Computed values

Task: estimate the PBEsol on HSE06 geometries result for As at the Si position paired with As at the Si position in quartz (silicon(IV) oxide) in P3$_{2}$21, trigonal (charge +1, spin 1/2, about C1 symmetry, nucleus: As with 4 O at 1.68 Å, part of the defect, 3.15 Å from the atom with the most spin) (remark: this charge is never the stable one; the isotropic part lacks core polarization; in a test radical the isotropic part was over 25% off the all-electron value).
Answer: ⁷⁵As isotropic hyperfine coupling constant a$_{iso}$ 16.1 MHz and axial hyperfine interaction parameter b for ⁷⁵As (where A∥ = a + 2b) 4.44 MHz

Q: What does DD-PBE0 on HSE06 geometries give for a Ga-on-As antisite defect in zinc-blende gallium monoarsenide in F-43m, cubic (charge -1, spin 1/2, about C3v symmetry, nucleus: As with 4 Ga at 2.45 Å, 7.96 Å from the atom with the most spin, mean of 3 alike) (remark: the isotropic part lacks core polarization)?
A: The ⁷⁵As isotropic hyperfine coupling constant a$_{iso}$ is 4.00 MHz and the axial hyperfine interaction parameter b for ⁷⁵As (where A∥ = a + 2b) is 3.50 MHz.

Task: estimate the DD-PBE0 on HSE06 geometries result for a Si vacancy paired with As at the Si position in 4H-carborundum in P6$_{3}$mc, hexagonal (4H polytype, charge -2, spin 1/2, on the quasi-cubic site of Si and the quasi-cubic site of Si, about C1 symmetry, nucleus: As with 4 C at 1.81 to 1.96 Å, part of the defect, 4.87 Å from the atom with the most spin) (remark: the isotropic part lacks core polarization).
Answer: ⁷⁵As isotropic hyperfine coupling constant a$_{iso}$ 3.28 MHz and axial hyperfine interaction parameter b for ⁷⁵As (where A∥ = a + 2b) 0.73 MHz